free film of θ (C2/m) Al2O3, bare, from bulk and surface energies alone / PBEsol on r2SCAN+rVV10 geometries (remark: the same calculation in r2SCAN+rVV10 missed its lab check) / thickness below which it is more stable than the α (corundum, R-3c) phase (at that phase's density) 3.1 nm